DFT results

Formula	Space group	Method	Remark	top zone-centre optical mode [cm⁻¹]
Cd₂Zn₂SSe₃	R3m	MACE-MPA-0 (machine-learned potential)	without LO-TO splitting	271
Cs₂SrCaCl₆	Fm-3m	DFT-PBEsol	without LO-TO splitting	270